DFT results

When gaseous Hf(NMe2)3(NEtMe)⁻ (doublet, anion of: tris(dimethylamido)(ethylmethylamido)hafnium) is calculated with ωB97X-D3(BJ) (remark: the ion is at best metastable), the shortest distance from the central hafnium atom to a ligand nitrogen atom is 2.109 Å, the longest centre–ligand distance r_max(Hf–N) is 2.136 Å, the smallest N–Hf–N bond angle is 94 ° and the largest N–Hf–N bond angle is 158 °.
When gaseous Hf(NCO)4⁺ (doublet, cation of: tetrakis(isocyanato)hafnium) is calculated with ωB97X-D3(BJ), the shortest distance from the central hafnium atom to a ligand nitrogen atom is 1.981 Å, the longest centre–ligand distance r_max(Hf–N) is 2.081 Å, the smallest N–Hf–N bond angle is 75 ° and the largest N–Hf–N bond angle is 116 °.
We ran ωB97X-D3(BJ) on gaseous Hf(NMe2)3(NEtMe)⁺ (doublet, cation of: tris(dimethylamido)(ethylmethylamido)hafnium) and found that its shortest distance from the central hafnium atom to a ligand nitrogen atom is 2.006 Å, its longest centre–ligand distance r_max(Hf–N) is 2.257 Å, its smallest N–Hf–N bond angle is 103 ° and its largest N–Hf–N bond angle is 115 °.